Calculated properties

At the RPBE level, palladium(II) selenide(210) surface [P4₂/m] shows an adsorption energy of atomic carbon at the GGA-RPBE level of 3.46 eV.